compound; symmetry; case; theory; remark; result
monoclinic AsNb7P7Ta; P2, #3; neutral Nb monovacancy (V_Nb) (site 3 of 5), 32-atom supercell; rev-vdW-DF2; -; density of states within about 0.4 eV of the Fermi level 0.441 states/eV per atom
monoclinic Ge2Hf2Ni(0 0 1) slab; C2/m, #12; film 8.5 angstroms in thickness; HSE06; doubtful: it includes the strain energy of another functional's geometry; surface energy 1.96 J/m2
trigonal NbSe4Te4W3; P3m1, #156; neutral Te monovacancy (V_Te) (site 3 of 4), 36-atom supercell, elemental reference states; rev-vdW-DF2; doubtful: it includes the strain energy of another functional's geometry; defect formation energy 1.78 eV
La6CoRhC8; P-1; -; WC; -; density of states within about 0.4 eV of the Fermi level 0.345 states/eV per atom
Zr3S3Se2Te; P3m1; Ta substituting for Zr (next to 6 S), 1 in 12; PET-MAD-S 1.6 (machine-learned potential); doubtful: it includes the strain energy of another functional's geometry; substitution energy 2.36 eV
F4O2Rb2Te; -; slab model of the (110) surface, t_film ≈ 10 Å, surface ∥ parent {10-10}_hex, Tl replacing the outermost Rb; r2SCAN; -; electron affinity 2.84 eV
monoclinic Co5FeMn2Ni12; Pm, #6; -; r2SCAN; -; net moment 1.41 μB/atom
InGaP2; R3m; neutral P-on-In antisite (site 1 of 4), 48-atom cell; r2SCAN+rVV10; -; "net spin moment of the cell 0.000 μB; largest spin moment on one atom 0.000 μB"
ZrTiO4; P2/c; Bi substituting for Zr, 1 in 4; r2SCAN; -; substitution energy 8.66 eV
orthorhombic CuGaZn3(1 0 0) slab; Cmcm, #63; film 4.3 angstroms in thickness; LDA; -; density of states within about 0.2 eV of the Fermi level 0.370 states/eV per atom
monoclinic Ga2MgSe3Te; C2, #5; -; HSE12; -; calculated band gap 2.61 eV
triclinic NZnZr6; P-1, #2; Nb substituting for Zr (Nb_Zr) (13-fold site), 1 of 18 replaced; HISS; -; density of states within about 0.4 eV of the Fermi level 0.545 states/eV per atom
rhombohedral NbS6Sn2; R-3, #148; neutral Li interstitial (Li_i), 36-atom supercell; r2SCAN+D3(BJ); -; density of states within about 0.4 eV of the Fermi level 0.236 states/eV per atom
TlZnCl3; C2/m; neutral Cl vacancy (1-fold site), 30-atom cell; PBEsol; -; "mean outward shift of the defect site's first shell of neighbours -0.277 Å; largest shift of a host atom 1.556 Å"
tetragonal FeNb2; I4/mcm, #140; -; MEAM (force field); -; bulk modulus 171 GPa
Sc2PdCu; P4/mmm; (110) surface, 9.2 Å film; MS-B86bl; -; work function 3.35 eV
monoclinic CsF2Tl(0 1 0) slab; C2/m, #12; film 8.3 angstroms in thickness; HSE06; -; calculated smallest direct gap 4.957 eV
monoclinic B3Cd5FO9; Cm, #8; neutral Cd monovacancy (V_Cd) (next to 2 F and 4 O), 36-atom supercell; WC; -; "net spin moment of the cell 2.001 μB; largest spin moment on one atom 0.166 μB"
hexagonal GeInN2Zr4; P-6m2, #187; -; PBEsol; -; density of states within about 0.4 eV of the Fermi level 0.432 states/eV per atom
InMgNi2; -; slab model of the (10-10) surface, thickness ≈ 11 Å, indices referred to the ordered cell, Tl substituted for the outermost In; BEEF-vdW; -; work function 4.61 eV
rhombohedral Bi2PSn4; R-3m, #166; -; MACE-MPA-0 (machine-learned potential); -; "elastic constant C44 25.17 GPa; Poisson's ratio (Hill average) 0.350; longitudinal speed of sound in a polycrystal 2.584 km/s; transverse speed of sound in a polycrystal 1.242 km/s; elastic Debye temperature 134.8 K"
Ti3SiN2; P63/mmc; Ge substituting for Si, 1 in 8; r2SCAN; -; "lattice constant a 2.973 Å; lattice constant c 17.78 Å; mean distance from the doped site to its 12 nearest neighbours 2.822 Å; change in volume per atom 0.324 %"
trigonal C4Ge7Si; P3m1, #156; neutral antisite Si on the Ge sublattice (Si_Ge) (site 3 of 7), 36-atom supercell, elemental reference states; HSE06; doubtful: it includes the strain energy of another functional's geometry; defect formation energy -0.59 eV
SnZnGe2O6; C2/c; -; MACE-MPA-0 (machine-learned potential); -; energy of formation -1.65 eV/atom
FeNi2; -; slab model of the (001) surface, around 9 angstroms thick, outermost iron swapped out for cobalt; r2SCAN; -; work function 4.67 eV
RbSnCl3; R-3; Tl substituting for Sn, 25% Tl; r2SCAN; -; "mean distance from the doped site to its 3 nearest neighbours 3.139 Å; change in volume per atom -8.544 %"
YLu2ScO6; R3; -; HSE06; -; "calculated widest gap near the Fermi level 6.196 eV; calculated gap between filled and empty levels 6.196 eV"
monoclinic Ni7Pd3(1 0 0) slab; C2/m, #12; film 12.7 angstroms in thickness; r2SCAN; -; net moment 0.69 μB/atom
Hf2Ir2Co2InGa; P-4m2; neutral Ir-on-Hf antisite (site 1 of 2), 32-atom cell; PBEsol+DMFT; -; "largest lasting moment of a d shell in the paramagnet 0.870 μB; largest instantaneous moment of a d shell 1.573 μB"
trigonal C6Cd2N6Os; P-31m, #162; S substituting for N (S_N), 1 of 18 replaced; HSE06; -; "calculated widest gap near the Fermi level 2.020 eV; calculated gap between filled and empty levels 1.432 eV; net spin moment of the cell 1 μB; largest spin moment on one atom 0.357 μB"
orthorhombic CoGeMn(0 1 0) slab; -; film 5.6 angstroms in thickness; HSE06; -; work function 4.44 eV
triclinic Al2Fe3Si3; P-1, #2; Se substituting for Si (Se_Si) (11-fold site), 1 of 12 replaced; TASK; doubtful; calculated gap between filled and empty levels 0.118 eV